Calculations on AlF$_{3}$(ads) on NiAl(110) with Al/Ni termination with detailed balance with unit sticking on RPBE//rev-vdW-DF2 (remark: the same calculation in rev-vdW-DF2 missed its lab check on binding energies) yield a log10 k$_{des}$ (s⁻¹) at 200 °C of 4.6, a log10 k$_{des}$ (s⁻¹) at 300 °C of 6.7 and a log10 k$_{des}$ (s⁻¹) at 400 °C of 8.1.
Calculations on AlI on Mo(321) with detailed balance with unit sticking on RPBE//rev-vdW-DF2 (remark: the same calculation in rev-vdW-DF2 missed its lab check on binding energies) yield a log10 k$_{des}$ (s⁻¹) at 200 °C of -19.3, a log10 k$_{des}$ (s⁻¹) at 300 °C of -13.1 and a log10 k$_{des}$ (s⁻¹) at 400 °C of -8.8.
Calculations on Rh(CH2CHCHCH2)Cp adsorbed on Rh(111) with detailed balance with unit sticking on RPBE//rev-vdW-DF2 (remark: the same calculation in rev-vdW-DF2 missed its lab check on binding energies; some starts fell apart, so it may be short-lived) yield a log10 k$_{des}$ (s⁻¹) at 200 °C of 11.6, a log10 k$_{des}$ (s⁻¹) at 300 °C of 12.6 and a log10 k$_{des}$ (s⁻¹) at 400 °C of 13.3.
Calculations on N$_{2}$H$_{4}$ bound to the (001) face of β-Mo$_{2}$N terminated by both molybdenum and nitrogen with detailed balance with unit sticking on optB88-vdW//rev-vdW-DF2 (remark: the same calculation in rev-vdW-DF2 missed its lab check on binding energies) yield a log10 k$_{des}$ (s⁻¹) at 200 °C of -0.9, a log10 k$_{des}$ (s⁻¹) at 300 °C of 2.2 and a log10 k$_{des}$ (s⁻¹) at 400 °C of 4.4.
Calculations on AlH$_{2}$F(ads) on IrAl(110) with Al/Ir termination with detailed balance with unit sticking on RPBE//rev-vdW-DF2 (remark: the same calculation in rev-vdW-DF2 missed its lab check on binding energies; a bond is so stretched that an adsorbate may be little more than its pieces) yield a log10 k$_{des}$ (s⁻¹) at 200 °C of -15.5, a log10 k$_{des}$ (s⁻¹) at 300 °C of -10.0 and a log10 k$_{des}$ (s⁻¹) at 400 °C of -6.1.
Calculations on the SiHCl$_{3}$–TiSi$_{2}$(131) adsorption system (Strukturbericht C54 substrate, Si/Ti termination, Miller indices in the a < b < c setting) with detailed balance with unit sticking on rev-vdW-DF2 (remark: this method missed its lab check on binding energies) yield a log10 k$_{des}$ (s⁻¹) at 200 °C of 6.6, a log10 k$_{des}$ (s⁻¹) at 300 °C of 8.2 and a log10 k$_{des}$ (s⁻¹) at 400 °C of 9.3.
Calculations on ZnCl2 adsorbed on Cu(111) with detailed balance with unit sticking on optB88-vdW//rev-vdW-DF2 (remark: the same calculation in rev-vdW-DF2 missed its lab check on binding energies; some starts fell apart, so it may be short-lived) yield a log10 k$_{des}$ (s⁻¹) at 200 °C of 1.5, a log10 k$_{des}$ (s⁻¹) at 300 °C of 3.9 and a log10 k$_{des}$ (s⁻¹) at 400 °C of 5.5.
With detailed balance with unit sticking on r²SCAN+rVV10//rev-vdW-DF2, we obtain for SiHCl$_{3}$ on Co(0001) (remark: the same calculation in rev-vdW-DF2 missed its lab check on binding energies; some starts fell apart, so it may be short-lived) a log10 k$_{des}$ (s⁻¹) at 200 °C of 10.9, a log10 k$_{des}$ (s⁻¹) at 300 °C of 11.7 and a log10 k$_{des}$ (s⁻¹) at 400 °C of 12.2.
Calculations on AlCl adsorbed on Al-terminated Al3Ta(110) with detailed balance with unit sticking on rev-vdW-DF2 (remark: this method missed its lab check on binding energies; some starts fell apart, so it may be short-lived) yield a log10 k$_{des}$ (s⁻¹) at 200 °C of 0.8, a log10 k$_{des}$ (s⁻¹) at 300 °C of 3.4 and a log10 k$_{des}$ (s⁻¹) at 400 °C of 5.2.
With detailed balance with unit sticking on optB88-vdW//rev-vdW-DF2, we obtain for HI on Al-terminated gamma-TiAl(110) (remark: the same calculation in rev-vdW-DF2 missed its lab check on binding energies) a log10 k$_{des}$ (s⁻¹) at 200 °C of 11.4, a log10 k$_{des}$ (s⁻¹) at 300 °C of 11.8 and a log10 k$_{des}$ (s⁻¹) at 400 °C of 12.1.
Calculations on MoOI2 adsorbed on Si-terminated Mo5Si3(110) with detailed balance with unit sticking on r²SCAN+rVV10//rev-vdW-DF2 (remark: the same calculation in rev-vdW-DF2 missed its lab check on binding energies) yield a log10 k$_{des}$ (s⁻¹) at 200 °C of -32.0, a log10 k$_{des}$ (s⁻¹) at 300 °C of -23.0 and a log10 k$_{des}$ (s⁻¹) at 400 °C of -16.7.
Calculations on CH$_{3}$OH on Ru(0001) with detailed balance with unit sticking on rev-vdW-DF2 (remark: this method missed its lab check on binding energies) yield a log10 k$_{des}$ (s⁻¹) at 200 °C of 8.6, a log10 k$_{des}$ (s⁻¹) at 300 °C of 9.8 and a log10 k$_{des}$ (s⁻¹) at 400 °C of 10.7.
Calculations on RhAl(110) slab, Al/Rh-terminated, with adsorbed atomic Cl with detailed balance with unit sticking on rev-vdW-DF2 (remark: this method missed its lab check on binding energies) yield a log10 k$_{des}$ (s⁻¹) at 200 °C of -23.1, a log10 k$_{des}$ (s⁻¹) at 300 °C of -16.6 and a log10 k$_{des}$ (s⁻¹) at 400 °C of -12.0.
With detailed balance with unit sticking on optB88-vdW//rev-vdW-DF2, we obtain for C$_{2}$H$_{6}$(ads) on HfN(100) with Hf/N termination (remark: the same calculation in rev-vdW-DF2 missed its lab check on binding energies; the program warned about an electronic state) a log10 k$_{des}$ (s⁻¹) at 200 °C of 11.2, a log10 k$_{des}$ (s⁻¹) at 300 °C of 11.7 and a log10 k$_{des}$ (s⁻¹) at 400 °C of 12.0.
With detailed balance with unit sticking on r²SCAN+rVV10//rev-vdW-DF2, we obtain for (CH3)2NNH2 adsorbed on the nitrogen-terminated (10-11) face of epsilon-phase TaN (remark: the same calculation in rev-vdW-DF2 missed its lab check on binding energies) a log10 k$_{des}$ (s⁻¹) at 200 °C of -5.5, a log10 k$_{des}$ (s⁻¹) at 300 °C of -1.5 and a log10 k$_{des}$ (s⁻¹) at 400 °C of 1.3.
Calculations on adsorbed CH$_{3}$NH$_{2}$ on Si-terminated CoSi$_{2}$(111) with detailed balance with unit sticking on r²SCAN+rVV10//rev-vdW-DF2 (remark: the same calculation in rev-vdW-DF2 missed its lab check on binding energies) yield a log10 k$_{des}$ (s⁻¹) at 200 °C of 2.9, a log10 k$_{des}$ (s⁻¹) at 300 °C of 5.2 and a log10 k$_{des}$ (s⁻¹) at 400 °C of 6.8.
Calculations on HBr surface species on an WSi$_{2}$(112) slab (tetragonal, Si-terminated) with detailed balance with unit sticking on optB88-vdW//rev-vdW-DF2 (remark: the same calculation in rev-vdW-DF2 missed its lab check on binding energies) yield a log10 k$_{des}$ (s⁻¹) at 200 °C of 11.1, a log10 k$_{des}$ (s⁻¹) at 300 °C of 11.6 and a log10 k$_{des}$ (s⁻¹) at 400 °C of 11.9.
Calculations on Mo(C$_{6}$H$_{6}$)$_{2}$ adsorbed on the Si-terminated (10$\bar{1}$1) surface of hexagonal MoSi$_{2}$ with detailed balance with unit sticking on r²SCAN+rVV10//rev-vdW-DF2 (remark: the same calculation in rev-vdW-DF2 missed its lab check on binding energies) yield a log10 k$_{des}$ (s⁻¹) at 200 °C of 2.5, a log10 k$_{des}$ (s⁻¹) at 300 °C of 4.8 and a log10 k$_{des}$ (s⁻¹) at 400 °C of 6.5.
Calculations on AlCl2F adsorbate on Al3Ti(110), Al-terminated with detailed balance with unit sticking on RPBE//rev-vdW-DF2 (remark: the same calculation in rev-vdW-DF2 missed its lab check on binding energies) yield a log10 k$_{des}$ (s⁻¹) at 200 °C of 3.2, a log10 k$_{des}$ (s⁻¹) at 300 °C of 5.5 and a log10 k$_{des}$ (s⁻¹) at 400 °C of 7.2.
Calculations on Ru(acac)2(CO)2 adsorbed on Al-terminated RuAl(100) (acac: acetylacetonate) with detailed balance with unit sticking on rev-vdW-DF2 (remark: this method missed its lab check on binding energies) yield a log10 k$_{des}$ (s⁻¹) at 200 °C of -21.2, a log10 k$_{des}$ (s⁻¹) at 300 °C of -13.6 and a log10 k$_{des}$ (s⁻¹) at 400 °C of -8.3.
Calculations on adsorbed CO on Si-terminated NiSi$_{2}$(111) with detailed balance with unit sticking on optB88-vdW//rev-vdW-DF2 (remark: the same calculation in rev-vdW-DF2 missed its lab check on binding energies) yield a log10 k$_{des}$ (s⁻¹) at 200 °C of 13.1, a log10 k$_{des}$ (s⁻¹) at 300 °C of 13.4 and a log10 k$_{des}$ (s⁻¹) at 400 °C of 13.6.
With detailed balance with unit sticking on r²SCAN+rVV10//rev-vdW-DF2, we obtain for SiH3I adsorbed on Si-terminated ZrSi2(021) (axes c < a < b) (remark: the same calculation in rev-vdW-DF2 missed its lab check on binding energies) a log10 k$_{des}$ (s⁻¹) at 200 °C of 10.8, a log10 k$_{des}$ (s⁻¹) at 300 °C of 11.7 and a log10 k$_{des}$ (s⁻¹) at 400 °C of 12.3.
With detailed balance with unit sticking on rev-vdW-DF2, we obtain for SiH3N(C(CH3)(NCH3))(CH3) adsorbed on Ru/Si-terminated CsCl-type RuSi(110) (remark: this method missed its lab check on binding energies; some starts fell apart, so it may be short-lived) a log10 k$_{des}$ (s⁻¹) at 200 °C of -4.2, a log10 k$_{des}$ (s⁻¹) at 300 °C of -0.1 and a log10 k$_{des}$ (s⁻¹) at 400 °C of 2.8.
With detailed balance with unit sticking on rev-vdW-DF2, we obtain for IrF$_{3}$ on Ir(111) (remark: this method missed its lab check on binding energies) a log10 k$_{des}$ (s⁻¹) at 200 °C of -26.1, a log10 k$_{des}$ (s⁻¹) at 300 °C of -18.4 and a log10 k$_{des}$ (s⁻¹) at 400 °C of -13.0.